* amorphous InGaZnO_x (In/Ga/Zn molar ratio 10/1/1), O atom (bonded to 3 In and 1 Ga; 3.96 Å from the defect) at interstitial H (charge +1; as a hydroxyl; nearest metals Zn at 2.4 Å, In at 2.6 Å, Ga at 2.6 Å, In at 2.7 Å and In at 2.8 Å): HSE06 on r2SCAN geometries (remark: such values missed their lab check; a learned potential made the glass) ¹⁷O C_Q 2.85 MHz